Simulation summary

Formula	Space group	Case	Method	Remark	Result
Mg6SiO8	Fm-3m	neutral O vacancy (6-fold site), 60-atom cell, from the pure elements	PBEsol	-	defect formation enthalpy ΔH_f 6.88 eV
Cd5HgS3Se3	Cm	-	Stillinger-Weber (force field)	-	Debye temperature (elastic) 267.2 K
Sr4RhAg	-	(010) slab, about 14 Å thick (on the ordered crystal's own axes), with La for the outermost Sr	HSEsol	-	calculated band gap 0.00 eV
A15 V3Ir	-	Ir-site Sb, 1 in 8	LDA	doubtful: it includes the strain energy of another functional's geometry	substitution energy 1.46 eV
CoNi2Cu2	P-3m1	-	PBEsol	-	density of states N(E) averaged over approximately E_F ± 0.2 eV 0.953 states/eV per atom; DOS spin polarization near E_F -63.58 %; arithmetic mean of the Voigt and Reuss shear moduli 87.07 GPa; Young's modulus (Voigt–Reuss–Hill average) 228.6 GPa; elastic stiffness c11 342.4 GPa; elastic stiffness c12 157.8 GPa
Co2AgCu	I4/mmm	-	PBEsol	-	density of states N(E) averaged over approximately E_F ± 0.2 eV 1.104 states/eV per atom; average electron speed at the Fermi level 2.696 10⁵ m/s; DOS spin polarization near E_F -72.56 %; arithmetic mean of the Voigt and Reuss shear moduli 51.57 GPa; Young's modulus (Voigt–Reuss–Hill average) 140.9 GPa; elastic stiffness c11 216.0 GPa
Sb2STe2	R-3m	two-dimensional (2D) nanosheet, 2 layers	r2SCAN+D3(BJ)	-	harmonic average of the effective mass of holes over crystal directions 0.470 m0
Ni5Si3	P63/mcm	neutral Si vacancy, 32-atom cell	PBEsol	doubtful: the average over energy may be far from the value at the Fermi level itself, and can even change the other way	density of states N(E) averaged over approximately E_F ± 0.4 eV 0.403 states/eV per atom
LiCrBr4	P2/m	two-dimensional (2D) nanosheet, 3 layers	TASK	-	net magnetization 0.50 μ_B/atom
(10-10) LaIr2PdAl4 surface	R-3m	3.7 Å film	BLYP	-	E_vac − E_F 3.14 eV
TaFePd14	P4/mmm	neutral Fe-on-Pd antisite (site 4 of 5), 32-atom cell	PBEsol	-	density of states N(E) averaged over approximately E_F ± 0.4 eV 0.962 states/eV per atom; DOS spin polarization near E_F -13.52 %; net spin magnetic moment per cell 11.73 μ_B; largest on-site spin moment 3.251 μ_B
Ca2IrCuN	P4/mmm	-	BEEF-vdW	-	density of states N(E) averaged over approximately E_F ± 0.4 eV 0.365 states/eV per atom
Pt2NiCuAl6	P3m1	-	SevenNet-0 (machine-learned potential)	-	formation enthalpy -0.73 eV atom⁻¹
SnZrO3	R-3	sheet, 1 layer	TASK	-	harmonic average of the effective mass of holes over crystal directions 1.561 m0
Ca6MoO8	I4/mmm	-	PBEsol	-	a-axis lattice constant 6.647 angstrom; cell parameter along the c axis 9.399 angstrom
Zr3NiSi3	C2/m	Si-site Ge (next to 1 Ni, 1 Si and 7 Zr), 8.33% Ge	LDA	-	density of states N(E) averaged over approximately E_F ± 0.4 eV 0.484 states/eV per atom